DFT results

| Formula | Symmetry | System | Method | Result |
|---|---|---|---|---|
| ordered PdTe1.25S0.75 | P3m1, No. 156 | neutral Te vacancy (VTe) (site 2 of 5), 36-atom supercell | rVV10 | DOS within ~0.4 eV of E_F 0.480 states/eV per atom |
| Al6Pd4Ca | P-6m2, No. 187 | neutral Al vacancy (VAl) (12-fold site), 33-atom supercell | hybrid DFT (HSE06) | DOS within ~0.4 eV of E_F 0.318 states/eV per atom |
| SrCuSb | P63/mmc | - | DFT (PBEsol) | DOS within ~0.4 eV of E_F 0.259 states/eV per atom |
| AuMnSe4 | P2/m, No. 10 | Br dopant on a Se site (BrSe) (next to 2 Au and 1 Mn), 12.5% Br doping | MS0 | DOS within ~0.4 eV of E_F 0.264 states/eV per atom; spin polarization near E_F -40.71 %; total magnetic moment per cell 3.082 Bohr magnetons; largest local spin magnetic moment μ_spin 2.018 Bohr magnetons |